Calculated properties

LDA gives Ti2ScLuO7 (space group C2, #5) (remark: doubtful: it includes the strain energy of another functional's geometry) a Lu2Ti2O7–Sc2Ti2O7 mixing energy (C2/m endmembers as reference) of 2.117 meV per atom.